Calculated properties

Ca2Ni2GaC (Immm), neutral C vacancy, 24-atom cell by r2SCAN+rVV10 → density of states within about 0.4 eV of the Fermi energy 0.448 states/eV per atom
Al<sub>3</sub>C (No. 166) by PBEsol → density of states within about 0.4 eV of the Fermi energy 0.245 states/eV per atom
HfZr2TiN4 (P3m1) by WC → density of states within about 0.4 eV of the Fermi energy 0.295 states/eV per atom
PuH<sub>3</sub> (No. 164) by TM → density of states within about 0.4 eV of the Fermi energy 0.626 states/eV per atom, maximum spin magnetic moment on a single atom 4.784 μ_B
Co6NiPd (Pmm2) by LDA → density of states within about 0.4 eV of the Fermi energy 1.141 states/eV per atom, spin polarization around the Fermi energy -42.66 %, maximum spin magnetic moment on a single atom 1.582 μ_B
KMo6S8 (R-3), neutral O interstitial, 30-atom cell by HSE06 → density of states within about 0.4 eV of the Fermi energy 0.260 states/eV per atom
Co<sub>3</sub>Ni<sub>4</sub>Cu (No. 99), Pt<sub>Ni</sub> (next to 4 Cu and 8 Ni), 12.5% Pt doping by PBEsol → density of states within about 0.4 eV of the Fermi energy 1.197 states/eV per atom, spin polarization around the Fermi energy -56.71 %, total magnetization of the cell 13.95 μ_B, maximum spin magnetic moment on a single atom 1.714 μ_B
RaCoTeO<sub>6</sub> (No. 149) by rMGGAC → density of states within about 0.4 eV of the Fermi energy 0.304 states/eV per atom, spin polarization around the Fermi energy -97.85 %, maximum spin magnetic moment on a single atom 0.665 μ_B
La<sub>2</sub>Pd<sub>4</sub>Al<sub>3</sub>Si (No. 115), Pt<sub>Pd</sub> (site 2 of 3), 1 out of 16 by PBEsol → density of states within about 0.4 eV of the Fermi energy 0.641 states/eV per atom
IrPd<sub>3</sub>As<sub>8</sub> (No. 148), P<sub>As</sub> (next to 1 As and 3 Pd), 1 out of 16 by HSE06 → density of states within about 0.4 eV of the Fermi energy 0.253 states/eV per atom
YIr4Ge6 (I-42m), neutral H interstitial, 33-atom cell by HSE06 → density of states within about 0.4 eV of the Fermi energy 0.196 states/eV per atom
Zr10MnSb5 (C2), neutral Sb vacancy (next to 10 Zr), 32-atom cell by HSE06 → density of states within about 0.4 eV of the Fermi energy 0.622 states/eV per atom, spin polarization around the Fermi energy 1.78 %, total magnetization of the cell 5.979 μ_B, maximum spin magnetic moment on a single atom 4.157 μ_B
W<sub>2</sub>Si (No. 140) by HSE06 → density of states within about 0.4 eV of the Fermi energy 0.460 states/eV per atom
Hf<sub>4</sub>Ti<sub>3</sub>CN<sub>6</sub> (No. 160), Sn<sub>Ti</sub> (site 1 of 3), 16.7% Sn doping by SG4 → density of states within about 0.4 eV of the Fermi energy 0.300 states/eV per atom
Ta<sub>4</sub>MoSe<sub>10</sub> (No. 8), Sb<sub>Ta</sub> (site 3 of 4), 1 out of 12 by HSE06+D3(BJ) (remark: doubtful: the cell isn't fully relaxed) → density of states within about 0.4 eV of the Fermi energy 0.373 states/eV per atom
Ca2AlGa7 (C222) by HSE06 → density of states within about 0.4 eV of the Fermi energy 0.198 states/eV per atom